Simulation summary

At the PBE level, Si2GeO6 [C222, orthorhombic] (remark: doubtful: it includes the strain energy of another functional's geometry) shows a mixing energy relative to SiO2 and GeO2 in the P6222 structure of 3.024 meV/atom.